Formula & Space group & Case & Functional & Remark & Result \\
\hline
H-terminated Ge(100)-(2×1) with one H per dimer atom & - & reaction Ge-H* + HfCl4 → Ge-HfCl3* + HCl (ligand exchange on a hydrogen-ended surface), slab model with a 1.28 nm² lateral cell & HSE06-D3(BJ)//r2SCAN+rVV10 & not checked against measurements & adsorption energy before reaction (negative if bound) -0.79 eV; reaction energy (from the separated reactants to the separated products) 0.86 eV; reaction energy (from the separated reactants to the adsorbed products, before desorption) 0.44 eV; desorption energy of the gaseous product 0.42 eV \\
amorphous In-Ga-Zn oxide (In:Ga:Zn = 1:1:2) & - & Zn atom (neighbours O at 1.87, 1.87 and 2.07 Å; H at 1.81 Å; nearest metal In at 2.93 Å; 1.81 Å from the defect) at an O vacancy holding one H (charge +1; as H on metal; the missing O was bonded to 3 In and 1 Zn; nearest metals Zn at 1.9 Å, In at 2.2 Å, In at 2.3 Å, In at 2.7 Å and Zn at 3.6 Å) & DFT (r2SCAN) & such values missed their lab check; a learned potential made the glass; includes a lasting rearrangement of the glass & quadrupole coupling C_Q of ⁶⁷Zn -40.1 MHz; field-gradient asymmetry η 0.75 \\
wurtzite BeO & - & H$_{i}$, ground-state structure at each charge state q & hybrid DFT (HSE06) & not checked against measurements & transition level above valence band (+1/-1) 5.51 eV; pressure coefficient of the transition level's height above the valence band (+1/-1) 6 meV/GPa; pressure coefficient of the transition level's depth below the conduction band (+1/-1) 44 meV/GPa \\
the aqueous cleavage of the B-O bond of B(OH)F-OSi(OH)3 (a cluster model of borosilicate glass) by F⁻ & - & 3 further explicit waters, etchant at 1 mol/L, associative path & B3LYP-D4/C-PCM & this method missed its lab check; rough, as its top isn't a saddle & Gibbs energy rise at 25 °C (between the two points that set ωB97M-V's barrier) 92.5 kJ/mol \\
gaseous ZnEt(NiPr2) & - & name: (diisopropylamido)(ethyl)zinc & binary-encounter-Bethe (BEB) theory on Hartree-Fock orbitals with an ωB97M-V threshold & not checked against measurements & electron-impact ionization rate coefficient (Maxwellian electrons, kT = 2 eV) 9e-16 m³/s; electron-impact ionization rate coefficient (Maxwellian electrons, kT = 3 eV) 5.7e-15 m³/s; electron-impact ionization rate coefficient (Maxwellian electrons, kT = 5 eV) 3.4e-14 m³/s; electron-impact ionization rate coefficient (Maxwellian electrons, kT = 10 eV) 1.8e-13 m³/s \\
m-HfO$_{2}$(-111) surface with mixed hydroxylation, 2.3 bridging and 2.3 terminal OH per nm² & - & reaction O-H* + HfI4 → O-HfI3* + HI (first ligand exchange), slab model with a 1.31 nm² lateral cell & r2SCAN+rVV10 & - & zero-point correction to the transition-state energy (relative to the separated reactants) -0.15 eV; zero-point correction to the reaction energy (from the separated reactants to the separated products) -0.15 eV \\
clean RuAl(110) & - & F atom (bonded to W, and to Al of the surface; F-W 2.18 Å, F-surface Al 1.86 Å; one of 2 alike) of intact adsorbed WF6, 1.00 nm⁻² coverage & r2SCAN on r2SCAN+rVV10 geometries & partly dissociated, with a bond stretched by over 18%; at best metastable, as a reacted form is lower & Bader charge of F (ground state) -0.81 e; Bader charge of F (with the core hole, counting its charge) -0.10 e; adsorbate's gain of Bader electrons with the core hole (which overstates the charge transfer) 0.48 \\
Si & - & H$_{i}$–V$_{Si}$, ground-state structure at each charge state q & DD-r2SCAN & - & relaxation volume (charge +1, Fermi level at the valence band top) -3.1 Å³; relaxation volume (charge +1, Fermi level at the conduction band bottom) -5.8 Å³; slope of the formation energy with tensile biaxial strain in the (001) plane (charge +1, Fermi level at the valence band top) 24 meV/%; slope of the formation energy with tensile strain under uniaxial stress along [110] (charge +1, Fermi level at the valence band top, minimum over orientations) -40 meV/%; slope of the formation energy with tensile strain under uniaxial stress along [110] (charge +1, Fermi level at the valence band top, maximum over orientations) 63 meV/% \\
amorphous InGaZnO$_{4}$ quenched at 270 K/ps & - & O atom (bonded to 1 In and 2 Ga at 1.82 to 2.09 Å), undefected host, quenched structure no. 6 & HSE06 on r2SCAN geometries & such values missed their lab check; a learned potential made the glass & quadrupole coupling C_Q of ¹⁷O 5.51 MHz \\
wet-etch step in which aqueous NH$_{2}$OH, reacting through its O, breaks the Ta-O bond of TaO(OH)$_{2}$-OTaO(OH)$_{2}$ (cluster model for Ta$_{2}$O$_{5}$) & - & 1 M etchant, 3 more waters treated explicitly, bond from the metal to the incoming group forms first & ωB97M-V/SMD//B3LYP-D4 & this method missed its lab check; includes the metal's uptake of water; the metal may hold too few waters; forms with a further bridge, which can be much lower, were left out & Gibbs energy of the reactant complex relative to the separated reactants (25 °C) -54.4 kJ/mol; Gibbs energy of the first transition state relative to the separated reactants (Ta-O forms and H transfer, 25 °C) -42.0 kJ/mol; Gibbs energy of the first intermediate relative to the separated reactants (with the bond whole and a new group other than water on the metal, 25 °C) -82.0 kJ/mol; Gibbs energy of the second transition state relative to the separated reactants (H transfer, 25 °C) -59.7 kJ/mol; Gibbs energy of the second intermediate relative to the separated reactants (with the bond whole and a new group other than water on the metal, 25 °C) -63.2 kJ/mol; Gibbs energy of the third transition state relative to the separated reactants (Ta-O breaks, 25 °C) -28.9 kJ/mol \\
CoSi$_{2}$(111) without adsorbates, its outer trilayer consisting of one Co plane between two Si planes & - & Cl atom (in Cl3Ta; bonded to Ta, and to Si of the surface) of reacted TaCl5 (split into Cl3Ta (on Co and Si), Cl (on Si) and Cl (on Co and Si)), 0.91 nm⁻² coverage & r2SCAN+rVV10 & other products may be lower & bond length Cl-Ta 2.72 Å; bond length Cl-Si (to the surface) 2.19 Å; height above the adsorbate-free surface's top heavy atom 2.2 Å \\
cyclo[CH(SiCl$_{3}$)CHCHCHCH] adsorbate on tetragonal MoSi$_{2}$(112) with Si termination & - & - & detailed balance with unit sticking on r2SCAN+rVV10//rev-vdW-DF2 & the same calculation in rev-vdW-DF2 missed its lab check on binding energies & log10 of the desorption rate constant in s⁻¹ (200 °C) -1.6; log10 of the desorption rate constant in s⁻¹ (300 °C) 2.0; log10 of the desorption rate constant in s⁻¹ (400 °C) 4.5 \\
sphalerite-type AlN with Cr occupying 16.7% of the cation sublattice & - & σ = 0, single SQS configuration, Al$_{40}$Cr$_{8}$N$_{48}$ & DFT (PBEsol) & not checked against measurements & energy relative to the wurtzite phase -1.4 meV per formula unit \\
(NH$_{2}$ + H)/GaN(10-10) (1 NH$_{2}$ per top Ga site, 1 H per top N site) & - & etch step *Ga + *NH2 + HF(g) → *Ga-F + NH3(g) (HF turning NH2 into NH3), simulation box with 0.99 nm² in-plane area & r2SCAN+rVV10 & the saddle covers only a later part of the step & change in the cell's outward dipole (at the transition state, from the surface before the step) 0.04 e Å \\
thermal (plasma-free) ALD of Rh on Rh(211), Rh(CH$_{2}$CHCH$_{2}$)(CO)$_{2}$ + CH$_{3}$OH chemistry & - & doses: 10 Pa for 2 s then 100 Pa for 10 s, with 5 s purges & a mean-field microkinetic model on RPBE//rev-vdW-DF2 (worse than guessing on published processes) & this model missed its lab check; every site acts as a step edge in the model; the precursor already loosens a ligand as it lands; the model has no sink for the precursor's carbon, so any that stays limits growth; no growth of Rh, with solid C favoured; that may be false, as this functional puts deposition too far uphill & net Rh growth per cycle (100 °C) 0.00 atoms/nm²; net Rh growth per cycle (200 °C) 0.00 atoms/nm²; net Rh growth per cycle (300 °C) 0.00 atoms/nm²; net Rh growth per cycle (400 °C) 0.068 atoms/nm² \\
Ta & Im-3m & in tension along [110], other stresses relaxed & DFT (r2SCAN) & past the first instability in r2SCAN & transverse strain (along [001], at 40% tensile strain) -8.4 % \\